First-principles data

At the r2SCAN meta-GGA level, Re-doped InGaZnO₄ (R3m, 11.1% of In sites substituted, 1.4×10²¹ cm⁻³) (gallium and zinc occupying different crystal layers, neutral dopant superlattice, r2SCAN cell parameters of the undoped host, SOC excluded) (remark: not checked against measurements) shows a calculated mean energy of the majority-spin Re d level in the gap (above the valence band edge) of 0.91 eV, a calculated bottom of the majority-spin Re d level in the gap (above the valence band edge) of 0.75 eV, a calculated top of the majority-spin Re d level in the gap (above the valence band edge) of 0.99 eV, a filling of the majority-spin Re d level in the gap of 100 % and a share on Re of the majority-spin Re d level in the gap of 66 %.